Computed values

triclinic perovskite bismuth nickelate, temperature: 300 by r2SCAN+U => four-phonon contribution to the total scattering rate of heat-carrying phonons at 300 K (BTE, r2SCAN+U) 5.9 %, Λ50 (r2SCAN+U phonon BTE, 300 K) 44.9 nm
spinel nickel germanate, temperature: 300 by r2SCAN+U => four-phonon contribution to the total scattering rate of heat-carrying phonons at 300 K (BTE, r2SCAN+U) 2.7 %, Λ50 (r2SCAN+U phonon BTE, 300 K) 175.6 nm, gain in phonon thermal conductivity at 300 K with a single isotope per element (r2SCAN with a Hubbard U) 3.4 %
Sr2CuTeO6 (strontium copper tellurate) (I4/m), temperature: 300 by r2SCAN+U => four-phonon contribution to the total scattering rate of heat-carrying phonons at 300 K (BTE, r2SCAN+U) 13.6 %, Λ50 (r2SCAN+U phonon BTE, 300 K) 11.6 nm
VF2 (vanadium(II) fluoride) (Pnma), temperature: 300 by r2SCAN+U => four-phonon contribution to the total scattering rate of heat-carrying phonons at 300 K (BTE, r2SCAN+U) 11.0 %, Λ50 (r2SCAN+U phonon BTE, 300 K) 26.4 nm
AlWO4 (C2/m) by r2SCAN+U => four-phonon contribution to the total scattering rate of heat-carrying phonons at 300 K (BTE, r2SCAN+U) 2.4 %
Mg4VO5 (P-3m1), temperature: 300 by r2SCAN+U => four-phonon contribution to the total scattering rate of heat-carrying phonons at 300 K (BTE, r2SCAN+U) 9.6 %, Λ50 (r2SCAN+U phonon BTE, 300 K) 24.5 nm, gain in phonon thermal conductivity at 300 K with a single isotope per element (r2SCAN with a Hubbard U) 10.8 %
O3-sodium ferrite, temperature: 300 by r2SCAN+U => four-phonon contribution to the total scattering rate of heat-carrying phonons at 300 K (BTE, r2SCAN+U) 6.8 %, Λ50 (r2SCAN+U phonon BTE, 300 K) 20.0 nm
V2O3F2 (C2/m), temperature: 300 by r2SCAN+U+rVV10 => four-phonon contribution to the total scattering rate of heat-carrying phonons at 300 K (BTE, r2SCAN+U) 25.7 %, Λ50 (r2SCAN+U phonon BTE, 300 K) 20.9 nm
CuPdO2 (I4122), temperature: 300 by r2SCAN+U => four-phonon contribution to the total scattering rate of heat-carrying phonons at 300 K (BTE, r2SCAN+U) 10.7 %, Λ50 (r2SCAN+U phonon BTE, 300 K) 188.1 nm, gain in phonon thermal conductivity at 300 K with a single isotope per element (r2SCAN with a Hubbard U) 6.5 %
Na2CuO2 (Immm), temperature: 300 by r2SCAN+U => four-phonon contribution to the total scattering rate of heat-carrying phonons at 300 K (BTE, r2SCAN+U) 9.0 %, Λ50 (r2SCAN+U phonon BTE, 300 K) 34.2 nm
FeGeO3F (Amm2), temperature: 300, grain: 20 by r2SCAN+U => four-phonon contribution to the total scattering rate of heat-carrying phonons at 300 K (BTE, r2SCAN+U) 11.4 %, Λ50 (r2SCAN+U phonon BTE, 300 K) 15.7 nm
MoF3 (molybdenum trifluoride) (P6322), temperature: 300 by r2SCAN+U => four-phonon contribution to the total scattering rate of heat-carrying phonons at 300 K (BTE, r2SCAN+U) 12.0 %, Λ50 (r2SCAN+U phonon BTE, 300 K) 34.1 nm